DFT results

amorphous Ga-Zn-O with Ga:Zn = 5:1, O atom (bonded to 2 Ga and 2 Zn; 3.27 Å from the defect) at an O vacancy with one H 2.1 Å away (charge -1; as H on metal; the missing O was bonded to 3 Ga; the metals nearest to the vacant site are Ga at 1.5 Å, Ga at 1.7 Å, Ga at 2.5 Å, Ga at 3.5 Å and Zn at 3.5 Å) | LAK on r2SCAN geometries (remark: such values missed their lab check; a learned potential made the glass; metals trap two of the electrons) | quadrupole coupling C_Q of ¹⁷O: -4.39 MHz
amorphous In-Ga-O with In:Ga = 1:1, O atom (bonded to 2 In and 1 Ga at 1.85 to 2.22 Å), melt-quench model no. 7, without defects | r²SCAN (remark: such values missed their lab check; a learned potential made the glass) | quadrupole coupling C_Q of ¹⁷O: 4.55 MHz | field-gradient asymmetry η: 0.33
amorphous In-Zn-O with In:Zn = 1:3, O atom (bonded to 5 Zn; to 4 Zn without the defect; 3.17 Å from the defect) at interstitial H (charge -1; as H on metal; nearest metals Zn at 1.6 Å, Zn at 2.4 Å, Zn at 2.4 Å, Zn at 2.7 Å and Zn at 3.2 Å) | LAK on r2SCAN geometries (remark: such values missed their lab check; a learned potential made the glass; usually not the lowest form at this charge; includes a lasting rearrangement of the glass) | quadrupole coupling C_Q of ¹⁷O: 2.45 MHz
amorphous In-Zn-O with In:Zn = 2:1, O atom (bonded to 2 In and 2 Zn; 3.43 Å from the defect) at interstitial H (charge -1; as a hydroxyl; nearest metals Zn at 2.4 Å, Zn at 2.5 Å, Zn at 2.5 Å, Zn at 2.6 Å and In at 3.0 Å) | HSE06 on r2SCAN geometries (remark: such values missed their lab check; a learned potential made the glass; it may ionize in a larger cell; metals trap two of the electrons, and in HSE06 such forms are almost never as stable as charge +1) | quadrupole coupling C_Q of ¹⁷O: 1.43 MHz
a-InGaZnO (In:Ga:Zn = 2:3:1), O atom (bonded to 1 In and 2 Ga; 2.71 Å from the defect) at an O vacancy (charge +2; the missing O was bonded to 1 In, 2 Ga and 1 Zn; nearest metals In at 2.0 Å, Ga at 2.0 Å, Zn at 2.2 Å, Ga at 2.4 Å and Ga at 3.4 Å) | LAK on r2SCAN geometries (remark: such values missed their lab check; a learned potential made the glass; includes a lasting rearrangement of the glass) | quadrupole coupling C_Q of ¹⁷O: 4.59 MHz
amorphous Ga2O3, O atom (bonded to 3 Ga; 3.43 Å from the defect) at an O vacancy (charge 0; the missing O was bonded to 3 Ga; nearest metals Ga at 1.4 Å, Ga at 1.5 Å, Ga at 2.8 Å, Ga at 3.2 Å and Ga at 3.3 Å) | HSE06 on r2SCAN geometries (remark: such values missed their lab check; a learned potential made the glass) | quadrupole coupling C_Q of ¹⁷O: 5.63 MHz
a-InGaZnO (In:Ga:Zn = 2:1:1), O atom (bonded to 3 In; 3.16 Å from the defect) at an O vacancy with one H 2.6 Å away (charge -1; as H on metal; the missing O was bonded to 2 In and 2 Zn; the metals nearest to the vacant site are Zn at 1.6 Å, In at 1.9 Å, In at 2.1 Å, Zn at 2.5 Å and Zn at 3.5 Å) | LAK on r2SCAN geometries (remark: such values missed their lab check; a learned potential made the glass; metals trap two of the electrons, and in HSE06 such forms are almost never as stable as charge +1) | quadrupole coupling C_Q of ¹⁷O: 4.37 MHz
a-InGaZnO (In:Ga:Zn = 5:1:3), O atom (bonded to 4 In at 2.11 to 2.49 Å), melt-quench model no. 5, without defects | HSE06 on r2SCAN geometries (remark: such values missed their lab check; a learned potential made the glass; the sign means little, as η is near 1) | quadrupole coupling C_Q of ¹⁷O: 0.83 MHz